First-principles data

β-ZrSi (Cmcm), -2.25% biaxial strain in the (010) plane, other dimensions held
functional: DFT-PBE
average distance from each atom to its closest neighbor: 2.553 Å
d_min(Zr–first shell): 2.693 Å
longest Zr bond length in the first coordination shell: 2.900 Å

NbMo3N4 (P-6m2, no. 187), +1% biaxial strain in the (0001) plane, other dimensions held
functional: DFT-PBE
average distance from each atom to its closest neighbor: 2.201 Å
d_min(Mo–first shell): 2.195 Å
longest Mo bond length in the first coordination shell: 2.201 Å

TaNbMo2 (Pmmm, no. 47), +3% shear strain between [010] and [001]
functional: DFT-PBEsol
average distance from each atom to its closest neighbor: 2.742 Å
d_min(Nb–first shell): 2.742 Å
longest Nb bond length in the first coordination shell: 2.792 Å

δ-MoN (P63mc), +2% biaxial strain in the (0001) plane, other dimensions held
functional: DFT-PBEsol
average distance from each atom to its closest neighbor: 2.146 Å
d_min(Mo–first shell): 2.133 Å
longest Mo bond length in the first coordination shell: 2.231 Å